{"formula": "(101) surface of α-cristobalite SiO2 with 4.9 Q³ silanols/nm²", "case": "band of the skeletal bend at CH bonded to two C and Hf (the lower in wavenumber of 2 such; 4 modes per cell) at the reacting site after the step O-Hf(C5H5)2Cl* + H2O → O-Hf(C5H5)2(OH)* + HCl (earlier: HfCp2Cl2 binds at O-H and loses Cl as HCl), 1.6 nm² per periodic cell", "xc": "PBEsol", "remark": "not checked against measurements; another conformer than in r2SCAN+rVV10; the product may have lower forms", "per-cell infrared absorption intensity for light polarized normal to the surface [km/mol]": 3.1}